Task: estimate the r2SCAN+rVV10 result for Li3PH2 [P4mm].
Answer: density ρ 1.40 g/cc, energy above the convex hull of competing phases 38 meV atom⁻¹ and cohesive energy 2.67 eV/atom

Q: What does r2SCAN+rVV10 give for Sr₂Mg₃CdAs₄ [P3m1]?
A: The density ρ is 4.40 g/cc, the energy above the convex hull of competing phases is -3 meV atom⁻¹ and the cohesive energy is 3.36 eV/atom.

Q: What does r²SCAN give for Li2PdPt [P-3m1]?
A: The density ρ is 9.61 g/cc, the energy above the convex hull of competing phases is 1 meV atom⁻¹, the cohesive energy is 3.76 eV/atom and the DOS at the Fermi level is 0.28 per eV per atom.

Q: What does r2SCAN+D4 give for SbSI [C2/m]?
A: The density ρ is 4.70 g/cc.
Measurements on SbSI (phase not stated) find a density of 5250 kg/m³ (273 K).

Q: What does r²SCAN give for CdAs₂O₆ [P-31m]?
A: The density ρ is 5.95 g/cc, the energy above the convex hull of competing phases is -77 meV atom⁻¹ and the cohesive energy is 4.02 eV/atom.

Q: What does r²SCAN give for Ho₂ZnTiO₆ [Pmc2₁]?
A: The density ρ is 7.11 g/cc and the energy above the convex hull of competing phases is 18 meV atom⁻¹.

Q: What does r²SCAN give for CsTaMoO₆ [Imma] (no spin)?
A: The density ρ is 6.00 g/cc and the cohesive energy is 6.07 eV/atom.

Q: What does r2SCAN+D4 give for WSb2O6 [P-3]?
A: The density ρ is 5.65 g/cc.
Experiment gives WSb2O6 (tungstibite, P21212) a density of 6.9 g/cm³ (single crystal).